HSE06 + spin-orbit coupling predicts that MgZn4Te5 in P3m1 has an intrinsic carrier concentration at 900 K of 6.9e+13 cm⁻³.
HSE06 + spin-orbit coupling gives holes in Ga4Se3S in P63mc a thermopower S with 1e+21 carriers/cm³ at 900 K of 46 μV/K.
r2SCAN+rVV10 predicts that Ba$_{6}$PdP$_{2}$ in C2/m, No. 12 has a net magnetization of 0.00 μB/atom.
r2SCAN + spin-orbit coupling predicts that AgMn$_{2}$InTe$_{4}$ in I$\bar{4}$2m, No. 121 has a Mn orbital moment for magnetization along the c axis of 0.025 Bohr magnetons and an orbital moment of Mn for a-axis magnetisation of 0.026 Bohr magnetons.
r2SCAN + spin-orbit coupling gives Co$_{5}$ZnAl$_{4}$ in P4/mmm, No. 123 a magneto-crystalline anisotropy energy density K$_{MCA}$ of 0.38 MJ/m³ and an E$_{MCA}$ of 0.054 meV per magnetic atom.
DFT-r2SCAN gives NbRuPt2 in P4/mmm an electric field gradient V$_{zz}$ at Ru of -2.57 ×10²¹ V/m².
r2SCAN+rVV10 gives the 197Au Mössbauer spectrum of BaYAuSe2S in Cmcm a nuclear quadrupole splitting of Au of -0.59 mm/s, an electric field gradient V$_{zz}$ at Au of -5.26 ×10²¹ V/m² and an EFG asymmetry parameter η at the Au site of 0.63.
r2SCAN + spin-orbit coupling predicts that Mn2P in Pnma has a magneto-crystalline anisotropy energy density K$_{MCA}$ of 0.084 MJ/m³, an E$_{MCA}$ of 0.0095 meV per magnetic atom, a μ₀H_K of 0.13 T, a magnetic hardness parameter of 0.20 and a theoretical maximum energy product of 156 kJ/m³.
r2SCAN+rVV10 gives PtBi$_{5}$ in Cm, No. 8 an electric field gradient V$_{zz}$ at Pt of 2.48 ×10²¹ V/m² and an EFG asymmetry parameter η at the Pt site of 0.20.
DFT-r2SCAN gives Au-197 Moessbauer spectrometry of La$_{2}$Rh$_{2}$Au in P4/mbm, No. 127 a nuclear quadrupole splitting of Au of 3.59 mm/s, an electric field gradient V$_{zz}$ at Au of 33.8 ×10²¹ V/m² and an EFG asymmetry parameter η at the Au site of 0.00.
G0W0@r2SCAN predicts that pyrochlore yttrium dititanate (on the r2SCAN structure) has a theoretical E$_{g}$ of 4.59 eV.
r2SCAN+rVV10 predicts that AgCoO$_{2}$(0001) (P6$_{3}$/mmc)/ScAl$_{3}$N$_{4}$(010) (Cm) [wurtzite (11-20)] has an interface dipole (ID) of 1.89 eV.
DFT-r2SCAN predicts that Li$_{2}$NbO$_{3}$ in P$\bar{1}$, No. 2 has a single-crystal elastic constant C45 of 10.2 GPa, a single-crystal elastic constant C46 of -25.8 GPa and a single-crystal elastic constant C56 of 14.6 GPa.
HSE06 + spin-orbit coupling gives p-type conduction in tetragonal palladous oxide a thermopower S with 1e+18 carriers/cm³ at 600 K of 614 μV/K, a thermopower S with 1e+19 carriers/cm³ at 600 K of 419 μV/K, a thermopower S with 1e+20 carriers/cm³ at 600 K of 241 μV/K and a thermopower S with 1e+21 carriers/cm³ at 600 K of 117 μV/K.
DFT-r2SCAN predicts that GaMo$_{4}$Se$_{8}$ in F$\bar{4}$3m, No. 216 has a m*$_{DOS}$ (electrons) of 3.3 m_0, a N$_{c}$ at 300 K of 1.5e+20 cm⁻³, an energy offset of the next same-spin conduction band of 0.80 eV, an opposite-spin CB edge relative to the overall CB minimum of 0.75 eV, a m$_{h}$* of 7.1 m_0 and a valence band DOS mass of 7.7 m_0.
DFT-r2SCAN gives Y3RuIr2In2Sn in Amm2 an abs(C$_{Q}$) for Ir of 592 MHz and a position of the highest-frequency peak in the iridium NQR spectrum of 300 MHz.
r2SCAN+rVV10 with HSE06 band edges gives the BiF$_{3}$(101) (Pnma)/MnTe(0001) (P6$_{3}$/mmc) heterojunction (remark: this method missed its lab check) a conduction band offset E$_{c}$(BiF$_{3}$) − E$_{c}$(MnTe) of -0.09 eV.
DFT-r2SCAN gives Hg2RhF8 in P-1 an electric field gradient V$_{zz}$ at Hg of 16.6 ×10²¹ V/m², an EFG asymmetry parameter η at the Hg site of 0.49, an abs(C$_{Q}$) for Hg of 156 MHz and a position of the highest-frequency peak in the mercury NQR spectrum of 80.9 MHz.
r2SCAN + spin-orbit coupling predicts that FePd$_{6}$Al in Cmmm, No. 65 has an orbital moment of Fe for a-axis magnetisation of 0.056 Bohr magnetons and a Fe orbital moment for magnetization along the c axis of 0.060 Bohr magnetons.
DFT-r2SCAN gives the 197Au Mössbauer spectrum of Hf3CuAu2Zn3 in P-62m a nuclear quadrupole splitting of Au of 2.63 mm/s, an electric field gradient V$_{zz}$ at Au of 24.8 ×10²¹ V/m² and an EFG asymmetry parameter η at the Au site of 0.00.
DFT-r2SCAN gives FeRh$_{2}$Ir$_{2}$ in Immm, No. 71 an EFG asymmetry parameter η at the Fe site of 0.08, an electric field gradient V$_{zz}$ at Ir of -4.97 ×10²¹ V/m² and an EFG asymmetry parameter η at the Ir site of 0.68.
DFT-r2SCAN gives CaAuAl$_{4}$ in Cmcm, No. 63 an abs(C$_{Q}$) for Au of 58.0 MHz and a position of the highest-frequency peak in the gold NQR spectrum of 32.7 MHz.
DFT-r2SCAN predicts that TiMnCoRh in F-43m has a shear elastic modulus of 63.6 GPa, a Young's modulus of 170 GPa and an A^U of 1.8.
DFT-r2SCAN predicts that NbMnNiIr in Pmmm has an electric field gradient V$_{zz}$ at Ir of -6.56 ×10²¹ V/m², an EFG asymmetry parameter η at the Ir site of 0.54, an abs(C$_{Q}$) for Ir of 129 MHz and a position of the highest-frequency peak in the iridium NQR spectrum of 67.8 MHz.